Computed values

According to HSE06, Ni substituting for Pd in ZrPdIn5 in P4/mmm (1 in 4) has a DOS within ~0.4 eV of EF of 0.390 states/eV per atom.
According to GAM, Pd₆SrSb₄ in P6̄m2, no. 187 has a DOS within ~0.4 eV of EF of 0.493 states/eV per atom.
According to optPBE-vdW, Al₃Fe₂Si in Fd3̄m, no. 227 has a DOS within ~0.4 eV of EF of 0.613 states/eV per atom.
According to r²SCAN, sulfur substituting for selenium (SSe) (site 1 of 2) in Ge₅Se₆ in C2/m, no. 12 (16.7% S doping) (remark: doubtful: it relaxed to a cell whose proportions differ from the given one's by over 8%) has a DOS within ~0.4 eV of EF of 0.309 states/eV per atom.